First-principles data

PBEsol predicts that the (100) face of tetragonal Cu₃Ge (space group I4/mmm) (3.7 Å slab) has an E_vac − E_F of 4.41 eV. Measurements on Cu3Ge (Pmmn) find a work function of 4.47 eV (epitaxial film on sapphire, average value, Kelvin probe force microscopy). HSE12s predicts that the (112̄0) face of trigonal SrCaAu₂Sn₂ (space group P3̄m1) (7.2 Å slab) has an E_vac − E_F of 3.82 eV. HSE06 gives a (110) film of HfTa2Mn3 (about 9 Å thick) (remark: doubtful) an E_vac − E_F of 4.59 eV. HISS+SOC gives the (110) face of cubic VRuRhZn (space group F4̄3m) (6.3 Å slab) an E_vac − E_F of 4.55 eV.